Simulation summary

Crystal, Space group, Theory, Volume [Å³/atom]
Th5Pb3, P6_3/mcm, r2SCAN, 32.2
Cs10TaAsS8Cl4, Imm2, HSEsol, 39.1
In4GeSb2Te, I-42m, r2SCAN, 34.0
Sr3IrZn3, Cmcm, r2SCAN+rVV10, 25.1